crystal, space group, case, method, remark, result, experiment
Pd6InSb, P4/mmm, -, r2SCAN, -, density of states within about 0.4 eV of the Fermi level 0.406 states/eV per atom, -
TaSnSe2, P-6m2, "(11-20) surface, 5.1 Å film", r2SCAN+SOC, -, surface energy 0.9 J/m², -
HfPt2S3Se3, -, "As_{S} center (site 2 of 3) in a sheet, site fraction 1/9", PET-OMat-S (machine-learned potential), -, substitution energy 0.2 eV, -
CuAu-ordered CuInS2, P-4m2, "Fe_{In} center, site fraction 1/8", CAM-B3LYP, -, calculated widest gap near the Fermi level 3.949 eV; calculated gap between filled and empty levels 3.949 eV; net spin moment of the cell 5 μB; largest spin moment on one atom 3.912 μB, "undoped CuInS2 (chalcopyrite, I-42d): band gap = 1.5 eV"
Ti2IrO5, C2/m, "v_{Ti}^0 center (site 2 of 2), 48-atom supercell", HSEsol, -, net spin moment of the cell 2 μB; largest spin moment on one atom 0.640 μB, -
MgRu2Sn2, P4/mbm, "neutral Sn interstitial, 30-atom cell, from the pure elements", HSE06, doubtful: it includes the strain energy of another functional's geometry, formation energy 3.7 eV, -
Ti5In2Sb, I4/mmm, "(100) surface, 10.4 Å film", PET-OMAD-S (machine-learned potential), -, surface energy 1.4 J/m², -
InGa2Al2P5, I-4m2, "Cd_{Ga} center, site fraction 1/6", HSE06, -, calculated widest gap near the Fermi level 1.883 eV; calculated gap between filled and empty levels 0.000 eV, -
hexagonal InGaO3, P63/mmc, "Lu_{In} center, site fraction 1/6", LDA, doubtful: it includes the strain energy of another functional's geometry, substitution energy -4.7 eV, -
BaPt2Ga2, P4/nmm, "neutral Pt vacancy (5-fold site), 30-atom cell", r2SCAN+SOC, -, density of states within about 0.4 eV of the Fermi level 0.499 states/eV per atom, -
AmOCl, P4/nmm, "(100) surface plane, slab thickness = 7.9 Å", r2SCAN, -, ionization potential 4.2 eV, -
Mg4Y5Zn, P4/mmm, "Ca_{Y} center (site 2 of 3), Ca doping level: 5%", r2SCAN+SOC, -, density of states within about 0.4 eV of the Fermi level 0.921 states/eV per atom, -